DFT results

Calculations on the gas-phase reaction TiCp(NMe2)3 + HF → TiCpF(NMe2)2 + HNMe2 with CCSD(T)//PBE0-D3(BJ) (remark: not checked against measurements) yield a reaction enthalpy at 298 K of -95.2 kJ/mol.

With ωB97M-V//ωB97X-D3(BJ), we obtain for the RuOF3 + SiH3F abstraction channel of the gas-phase RuOF4 + SiH3 reaction (remark: this method missed its lab check on transition metals' reaction enthalpies) a reaction enthalpy at 298 K of -361.1 kJ/mol, a Gibbs energy of reaction at 100 °C and 1 bar of -373.8 kJ/mol, a Gibbs energy of reaction at 200 °C and 1 bar of -376.8 kJ/mol, a Gibbs energy of reaction at 300 °C and 1 bar of -379.8 kJ/mol and a Gibbs energy of reaction at 400 °C and 1 bar of -382.6 kJ/mol.

Calculations on the gas-phase ligand exchange Pt(MeCp)(CH3)3 + SiH2Cl2 → PtH(MeCp)(CH3)2 + SiHCl2CH3 with ωB97M-V//ωB97X-D3(BJ) (remark: not checked against measurements) yield a reaction enthalpy at 298 K of -75.2 kJ/mol, a Gibbs energy of reaction at 100 °C and 1 bar of -77.7 kJ/mol, a Gibbs energy of reaction at 200 °C and 1 bar of -78.9 kJ/mol, a Gibbs energy of reaction at 300 °C and 1 bar of -80.1 kJ/mol and a Gibbs energy of reaction at 400 °C and 1 bar of -81.4 kJ/mol.

Calculations on the gas-phase protolysis WCl6 + HN(CH3)2 → W(N(CH3)2)Cl5 + HCl with CCSD(T)//ωB97X-D3(BJ) (remark: the same calculation in ωB97M-V missed its lab check on transition metals' reaction enthalpies) yield a reaction enthalpy at 298 K of -59.5 kJ/mol.

With r2SCAN-D4//PBE0-D3(BJ), we obtain for the gas-phase reaction Si(CH3)3(OCH(CH2N(CH3)2)(CH3)) → CH3N(CH3)CH2CHCH2 + Si(CH3)3(OH) (remark: not checked against measurements) a reaction enthalpy at 298 K of 67.4 kJ/mol.

With PBE0-D3(BJ)//ωB97X-D3(BJ), we obtain for the gas-phase proton-transfer reaction InF3 + CH3OH → In(CH3O)F2 + HF a reaction enthalpy at 298 K of 22.3 kJ/mol.

Calculations on the bimolecular gas-phase addition step CH3OH + WOF4 → W(CH3O)(OH)F4 with CCSD(T)//ωB97X-D3(BJ) (remark: not checked against measurements) yield a reaction enthalpy at 298 K of -38.5 kJ/mol.

With PBE0-D3(BJ)//ωB97X-D3(BJ), we obtain for the gas-phase silylation Ni(tmeda)Cl2 + Si2H6 → Ni(tmeda)(SiH3)Cl + SiH3Cl (tmeda: tetramethylethylenediamine) (remark: not checked against measurements) a reaction enthalpy at 298 K of 55.3 kJ/mol.

With PBE0-D3(BJ), we obtain for the gas-phase reaction AsH2(iBu) → AsH3 + Me2C=CH2 (remark: not checked against measurements) a reaction enthalpy at 298 K of 84.4 kJ/mol and a reaction entropy at 298 K and 1 bar of 148 J/(mol K).

With ωB97M(2)//PBE0-D3(BJ), we obtain for the gas-phase reaction Sb(OtBu)3 + NH3 → Sb(NH2)(OtBu)2 + tBuOH (remark: not checked against measurements) a reaction enthalpy at 298 K of 39.1 kJ/mol.

Calculations on the gas-phase reaction Ta(NEtMe)5 + H2S → Ta(NEtMe)4(SH) + HNEtMe with PBE0-D3(BJ) (remark: not checked against measurements) yield a reaction enthalpy at 298 K of -46.1 kJ/mol and a reaction entropy at 298 K and 1 bar of 44 J/(mol K).

Calculations on the gas-phase reaction SnMe(NMe2)3 + HF → SnF(NMe2)3 + CH4 with PBE0-D3(BJ) (remark: not checked against measurements) yield a reaction enthalpy at 298 K of -79.2 kJ/mol and a reaction entropy at 298 K and 1 bar of -3 J/(mol K).

With ωB97M-V//PBE0-D3(BJ), we obtain for the gas-phase reaction Cd(OEt)2 → CdH(OEt) + MeCHO (remark: not checked against measurements) a reaction enthalpy at 298 K of 44.7 kJ/mol, a Gibbs energy of reaction at 298 K and 1 bar of -8 kJ/mol, a Gibbs energy of reaction at 500 K and 1 bar of -47 kJ/mol and a Gibbs energy of reaction at 700 K and 1 bar of -85 kJ/mol.

With PBE0-D3(BJ)//ωB97X-D3(BJ), we obtain for the gas-phase ligand exchange MoOF4 + SiH3N(CH3)2 → MoO(N(CH3)2)F3 + SiH3F (remark: not checked against measurements) a reaction enthalpy at 298 K of -74.1 kJ/mol.

With r2SCAN-D4//PBE0-D3(BJ), we obtain for the gas-phase reaction Ti(CH3CH(CH3)O)4 → Ti(CH3CH(CH3)O)3(CH3) + CH3CHO (remark: not checked against measurements) a reaction enthalpy at 298 K of 195.3 kJ/mol.

Calculations on the gas-phase reaction Ni(acac)2 → Ni(acac)(CH3) + CH3C(O)CHCO (acac: acetylacetonate) with RPBE//PBE0-D3(BJ) (remark: not checked against measurements; a ground state's spin is unsure) yield a reaction enthalpy at 298 K of 240.0 kJ/mol.

Calculations on the gas-phase formation of TaHI4 and SiH3SiH2I from TaI5 and Si2H6 via ligand exchange with CCSD(T)//ωB97X-D3(BJ) (remark: not checked against measurements) yield a reaction enthalpy at 298 K of 23.0 kJ/mol.

With PBE0-D3(BJ), we obtain for the gas-phase reaction SeH2 + NH3 → SeH(NH2) + H2 (remark: not checked against measurements) a reaction enthalpy at 298 K of 106.4 kJ/mol and a reaction entropy at 298 K and 1 bar of -21 J/(mol K).

With PBE0-D3(BJ)//ωB97X-D3(BJ), we obtain for the gas-phase ligand exchange Ir(C2H4)2Cp + AlH3 → IrH(C2H4)2 + AlH2Cp (remark: not checked against measurements) a reaction enthalpy at 298 K of 97.6 kJ/mol.

Calculations on the gas-phase reaction Al(CH3)Cl2 → AlCl + CH3Cl with ωB97M(2)//PBE0-D3(BJ) (remark: not checked against measurements) yield a reaction enthalpy at 298 K of 285.8 kJ/mol.

With ωB97M-V//ωB97X-D3(BJ), we obtain for the gas-phase ligand exchange Rh(CH2CHCHCH2)Cp + AlCl3 → Rh(CH2CHCHCH2)Cl + AlCpCl2 (remark: not checked against measurements) a reaction enthalpy at 298 K of 148.8 kJ/mol, a Gibbs energy of reaction at 100 °C and 1 bar of 136.5 kJ/mol, a Gibbs energy of reaction at 200 °C and 1 bar of 133.6 kJ/mol, a Gibbs energy of reaction at 300 °C and 1 bar of 130.9 kJ/mol and a Gibbs energy of reaction at 400 °C and 1 bar of 128.3 kJ/mol.

Calculations on the gas-phase reaction Y(MeCp)3 + HF → Y(MeCp)2F + MeCpH with ωB97M-V//PBE0-D3(BJ) (remark: not checked against measurements) yield a reaction enthalpy at 298 K of -45.1 kJ/mol, a Gibbs energy of reaction at 298 K and 1 bar of -65 kJ/mol, a Gibbs energy of reaction at 500 K and 1 bar of -78 kJ/mol and a Gibbs energy of reaction at 700 K and 1 bar of -91 kJ/mol.

Calculations on the gas-phase reaction Al(CH3CH(CH2)CH3)2(N(CH3)2) → Al(CH3CH(CH2)CH3)2 + N(CH3)2 with rev-vdW-DF2//PBE0-D3(BJ) (remark: not checked against measurements) yield a reaction enthalpy at 298 K of 374.4 kJ/mol.

Calculations on the gas-phase reaction Hf(iBu)(OMe)3 → HfH(OMe)3 + Me2C=CH2 with CCSD(T)//PBE0-D3(BJ) (remark: not checked against measurements) yield a reaction enthalpy at 298 K of 101.1 kJ/mol.